Computed values

r2SCAN+rVV10 run on Mg-doped polar orthorhombic Hf0.5Zr0.5O2 (Pca2₁) with Mg on 3.12% of cation sites and charge-compensating vacancies on 1.56% of O sites, ε = 0% (biaxial), (111) film, Zr16Hf15MgO63 SQS supercell, uniform P reversal, oxygen moving across the cation planes via a Pbcm structure (remark: not checked against measurements) finished: polarization reversal barrier = 146.0 meV per formula unit, ΔE(reversed − initial), same dopant site occupancy = 0.7 meV per formula unit, half of the polarisation reversal 2P_s along the c-axis = 66.3 μC/cm2, out-of-plane spontaneous polarization = 38.7 μC/cm2
harmonic transition-state theory on r2SCAN+rVV10//rev-vdW-DF2 run on chain-C6(ad) → CCCC(ad) + C2(ad) on iridium (211), chain-C6: a chain of bare carbon atoms (remark: the same calculation in rev-vdW-DF2 missed its lab check on barriers) finished: log10(k1/s⁻¹), forward step, T = 200 °C = -1.4, log10(k1/s⁻¹), forward step, T = 300 °C = 1.3, log10(k1/s⁻¹), forward step, T = 400 °C = 3.2, log10 of the reverse rate coefficient in s⁻¹ per surface site at 300 °C, for unit coverages of the reacting species = -7.8
DFT (r2SCAN) run on GaN in P6_3mc, cadmium replacing gallium at the prismatic stacking fault on the (11-20) plane, 1/2[1-101] shift, net charge -1 in units of the elementary charge finished: Bader charge of Cd at the site nearest the fault plane = 1.00 e, nearest-neighbor distance of Cd on the site nearest the fault plane = 2.121 angstrom, Bader charge of Cd far from the fault = 1.01 e, shortest interatomic distance to Cd at a site far from the fault = 2.182 angstrom
r2SCAN+rVV10 run on OH-covered wurtzite ZnO(0001) with 5.6 bridging OH groups per nm², reaction O-H* + SiH2Cl2 → O-SiH2Cl* + HCl (first ligand exchange), periodic surface cell, 1.08 nm² (remark: this method missed its lab check on barriers; other bonds change too; the polar slab has an unscreened field; the products lie above the transition state; the saddle covers only part of the step) finished: overall kinetic barrier for reaction and desorption (largest cumulative climb between any state and a later one) = 1.73 eV
RPBE//rev-vdW-DF2 run on fluorine transfer from adsorbed SiH2F to the Si-terminated (10-11) surface of hexagonal MoSi2 to form adsorbed SiH2 (remark: the surface itself rearranges; a pose with a barely broken bond is lower; further bonds break past the saddle) finished: activation barrier relative to the adsorbed reactant = 0.09 eV
ωB97M-V//ωB97X-D3(BJ) run on gas-phase reaction Hf(CH3O)(MeCp)2(CH3) + cyclo[NHSiH2NHSiH2] → Hf(cyclo[NSiH2NHSiH2])(CH3O)(MeCp)2 + CH4, second reactant: a molecular model of a silazane ring of two Si; surface modeled: silicon nitride (remark: not checked against measurements; a structure keeps a stray imaginary mode) finished: activation enthalpy ΔH‡ at 298 K for the singlet pathway from isolated reactants = 60.5 kJ/mol
r2SCAN with semicore states run on amorphous ternary oxide containing gallium and zinc in a mole ratio of 2 to 1, Ga atom (bonded to 4 O at 1.80 to 1.93 Å) (the higher in coupling of 2 such), non-defective cell, melt-quench realization 2 (remark: such values missed their lab check; a learned potential made the glass) finished: C_Q(⁷¹Ga) = 13.9 MHz
transition-state theory with Eckart tunneling on CCSD(T)//ωB97X-D3(BJ) (ωB97X-V for some structures) run on bimolecular gas-phase addition step NH3 + MoOF4 → Mo(NH2)(OH)F4 (remark: not checked against measurements; may be far slower at low pressure; its basis overbinds saddles with such heavy atoms, so the barrier is probably too low) finished: log10 of the high-pressure-limit rate constant (cm³ molecule⁻¹ s⁻¹) at 100 °C = -35.1, log10 of the high-pressure-limit rate constant (cm³ molecule⁻¹ s⁻¹) at 200 °C = -30.5, log10 of the high-pressure-limit rate constant (cm³ molecule⁻¹ s⁻¹) at 300 °C = -27.5, log10 of the high-pressure-limit rate constant (cm³ molecule⁻¹ s⁻¹) at 400 °C = -25.3
LAK on r2SCAN geometries run on amorphous In-Ga-Zn oxide (In:Ga:Zn = 5:1:6), Zn atom (bonded to 4 O at 1.90 to 2.03 Å), defect-free, quenched sample 3 (remark: such values missed their lab check; a learned potential made the glass) finished: ⁶⁷Zn quadrupolar coupling constant C_Q = -19.6 MHz
r2SCAN+rVV10 run on bare (111) face of copper, reaction Ru(EtCp)2 → C14H17Ru* + H* (by C-H scission; Ru(EtCp)2 = bis(ethylcyclopentadienyl)ruthenium) at a full inhibitor layer of pivalic acid (bound by tBuCOOH → C5H9O2* + ½ H2; 3.4 per nm²), less one molecule per cell,, simulation cell cross-section 1.48 nm² (remark: not checked against measurements; the inhibitors move aside, over an unknown barrier) finished: transition-state level, with the zero of energy at the separated reactants = 0.49 eV, energy barrier with respect to the adsorbed state = 1.31 eV, ΔETS = ETS(with inhibitor) − ETS(without inhibitor), best site on each surface = 0.53 eV, adsorbed-product state energy with respect to the isolated reactants = -0.51 eV
rev-vdW-DF2 run on CH3CH2C/NiSi(111) with mixed Ni/Si termination (remark: this method missed its lab check) finished: E_f (vs. CH4(g), H2(g)) = 2.07 eV
rev-vdW-DF2 run on surface reaction CHCH2OH* + O* ⟶ CCH2OH* + OH* on the Ru(0001) slab (remark: not checked against measurements) finished: energy of reaction with all species adsorbed separately = 0.25 eV